Calculated properties

Calculations on Ti₄Si₃Ge (space group C2/m) with optB86b-vdW yield a N(E) within ~0.2 eV of EF of 0.583 states/eV per atom.
With LDA, we obtain for CuAl2-type FeGe₂ (under biaxial strain of +0.8% in the (110) plane) a N(E) within ~0.2 eV of EF of 0.558 states/eV per atom, a spin polarization P close to the Fermi level of -22.36 % and a highest spin moment of any atom of 1.214 μ_B. Measurements on unstrained FeGe2 (I4/mcm) find an ordered moment of 1 μB (for Fe, 4.2 K, approximate).
With HSE06, we obtain for Cd₄MgS₅ (space group I-4m2) a lowest zone-center optical phonon frequency (negative if imaginary) of 45.08 1/cm.
With HSE06, we obtain for HgZnS2 (space group R3m) a calculated band gap Eg of 1.42 eV.
With PBEsol, we obtain for ZrTiRu (space group I4mm) (remark: without LO-TO splitting) a maximum zone-center phonon frequency (no LO-TO splitting) of 295 1/cm.
Calculations on Sc₂In₃GaN₆ (space group C2/m) with r2SCAN yield a lowest zone-center optical phonon frequency (negative if imaginary) of 94.04 1/cm.
With LDA, we obtain for HfZrMoCo (space group P4mm) a N(E) within ~0.2 eV of EF of 0.993 states/eV per atom, a Fermi-surface average of vF of 2.926 10⁵ m/s and a highest spin moment of any atom of 0.000 μ_B.
Calculations on SrZn₂Al₂ (space group P4/mmm) with HSE06 yield a N(E) within ~0.2 eV of EF of 0.262 states/eV per atom, a Voigt–Reuss–Hill shear modulus of 46.48 GPa, an E_VRH of 109.6 GPa, a single-crystal elastic constant C11 of 126.6 GPa, a single-crystal elastic constant C12 of 5.21 GPa and a single-crystal elastic constant C13 of 37.64 GPa.
Calculations on Sr₂Pb₄Sb₃As (space group Cm) with HSE06 yield a formation energy from the elements of -0.53 eV/atom.
Calculations on V₂AlC (space group R-3m) (keeping the Ti₂AlC lattice) with r2SCAN yield a N(E) within ~0.2 eV of EF of 0.890 states/eV per atom, a Fermi-surface average of vF of 2.407 10⁵ m/s, a direction-averaged Drude plasma frequency of 3.585 eV, a basal-plane Drude plasma energy ħω_p of 3.413 eV, an orientation-averaged ρλ product of 12.18 10⁻¹⁶ Ω m² and a ρ0λ within the basal plane of 13.50 10⁻¹⁶ Ω m².
Calculations on WPd₄ (space group I4/m) with MACE-MPA-0 (machine-learned potential) yield a formation energy from the elements of -0.10 eV/atom.
With HSE06, we obtain for ZrSnO₄ (space group Cmmm) (at 2 GPa) an a-axis length of 6.758 Å, a cell parameter along the b axis of 6.824 Å, a c-axis lattice parameter of 3.203 Å, a mass density of 6.159 g/cc, an average nearest-neighbour interatomic distance of 2.063 Å and a shortest bond length from Zr to its first coordination sphere of 2.079 Å.
Calculations on Rb₂Mg₂PSb (space group P4mm) with TASK (remark: doubtful) yield a harmonic mean of the directional hole effective masses of 0.686 mₑ.
With PBEsol, we obtain for TaNb3As4P4 (space group P1) a bulk modulus B of 151 GPa.
With r2SCAN, we obtain for VMoSi₃Ge (space group Cm) (under biaxial strain of +4.5% in the (100) plane) a lowest zone-center optical phonon frequency (negative if imaginary) of 150.3 1/cm.
Calculations on TiP₂O₆F₂ (space group P-3m1) (under biaxial strain of +1.5% in the (0001) plane, other dimensions fixed) with r2SCAN yield a calculated band gap Eg of 2.73 eV.
With rMS-RPBEl, we obtain for CaLaNi (space group I4mm) a mean atomic volume of 28.4 Å³ per atom.
Calculations on GeSi₃ (space group R3m) (under biaxial strain of +1.6% in the (0001) plane, other dimensions fixed) with LDA yield an elastic strain energy of 7.095 meV per atom and a direction-averaged in-plane stress σip (positive for tension) of 3.330 GPa.
Calculations on InSBr (space group P3m1) with r2SCAN+D3(BJ) yield a mean atomic volume of 26.2 Å³ per atom.
Calculations on TaGeAs (space group P3212) with PET-OMat-S (machine-learned potential) yield a mean atomic volume of 16.8 Å³ per atom.
Calculations on Mg₂GaAsN₄ (space group Pmn2₁) with PBEsol yield a Debye temperature from elastic constants of 606.5 K.
With r2SCAN+D3(BJ)-ATM, we obtain for Cs₂K₂Cd₄As₃P (space group Cm) an electron band mass of 0.04 mₑ.
With MACE-MPA-0 (machine-learned potential), we obtain for InGaAlSb₃ (space group Cc) a Voigt–Reuss–Hill shear modulus of 22.30 GPa, an E_VRH of 57.70 GPa, a Poisson's ratio (Voigt–Reuss–Hill average) of 0.294, a HV (empirical estimate) of 3.367 GPa, an isotropic aggregate VP of 3.898 km/s and an aggregate shear-wave velocity VS of 2.106 km/s.
With r2SCAN+rVV10, we obtain for CuInSn₂O₆ (space group R3) a mean atomic volume of 12.2 Å³ per atom.